DFT results

Within ωB97X-D3(BJ), gaseous Si(NEt2)(OMe)2 (name: (diethylamido)dimethoxosilicon) is found to have a zero point energy (ZPE) of 6.158 eV.
Within ωB97X-D3(BJ), gaseous AlH2⁺ (singlet, cation of: aluminium dihydride) is found to have a zero point energy (ZPE) of 0.331 eV.